compound  space group  case  method  remark  result
4H-SiC  -  Hg(Si), ground-state configuration in each charge state  DD-r²SCAN  not checked against measurements  relaxation volume in charge state 0 11.0 Å3; slope of the defect formation energy versus biaxial strain in the (001) plane (tensile positive) for charge state 0 -218 meV/%; formation energy change per unit tensile strain under [100] uniaxial stress, defect charge 0 -87 meV/%
diamond cubic Si  Fd-3m  interstitial Y, in its lowest form at each charge  HSE06  the spin is unsure  relaxation volume in charge state 0 20.1 Å3; slope of the defect formation energy versus biaxial strain in the (001) plane (tensile positive) for charge state 0 -155 meV/%; formation energy change per unit tensile strain under [110] uniaxial stress, defect charge 0 -72 meV/%
ordered Hf0.5Zr0.5O2  No. 7  (Si(Hf) + N(O)) complex, ordered phase of the alloy, minimum-energy defect configuration at each q  DD-r²SCAN  not checked against measurements  relaxation volume (charge state -1, electron reservoir at the VBM) 8.2 Å3; charge-state -1 relaxation volume, Fermi level pinned to the conduction band edge 6.0 Å3; strain derivative of the defect formation energy, dE_f/dε, for biaxial tension in the (001) plane, q = -1, EF at the VBM -143 meV/%; first derivative of the defect formation energy with respect to tensile strain, [100] uniaxial stress, q = -1, Fermi level pinned at the top of the valence band -35 meV/%
GaN  -  Li(Ga), ground-state configuration in each charge state  HSE06  not checked against measurements  relaxation volume (charge state -1, electron reservoir at the VBM) 2.5 Å3; charge-state -1 relaxation volume, Fermi level pinned to the conduction band edge -3.6 Å3; strain derivative of the defect formation energy, dE_f/dε, for biaxial tension in the (001) plane, q = -1, EF at the VBM -61 meV/%; first derivative of the defect formation energy with respect to tensile strain, [100] uniaxial stress, q = -1, Fermi level pinned at the top of the valence band -21 meV/%